DFT results

## bare Pt(111) slab, surface Pt atom (bonded to 9 Pt, and to C of the adsorbate; 0.2 Å above the adsorbate-free surface's top heavy atom; one of 3 alike) beside the adsorbed product of the step CCTBA → CO* + C11H10Co2O5* (CCTBA dissociates at its Co-C bond), adsorbate coverage of 0.94 per nm²
PBEsol ΔSCF on r2SCAN+rVV10 geometries results
remark: its lab check passed, but had no case like this; the program warned about the relaxation's electronic state; the product may have lower forms
Pt 4f7/2 BE (vs. E_F, one-point calibration to experiment): 71.65 eV
binding energy offset of the platinum 4f7/2 photoemission peak from the substrate's own peak: 0.59 eV

## diffusion of the interstitial N along the (112)[1-10] symmetric tilt grain boundary in θ-CuAl2
RPBE results
remark: not checked against measurements; some host atoms leave their sites in the lowest form
E_m along [1-10]: 1.73 eV
E_m along [11-1]: 1.73 eV
lowest-direction migration energy relative to bulk: 0.23 eV
migration barrier in the easiest direction minus the bulk's, plus the segregation energy: 0.11 eV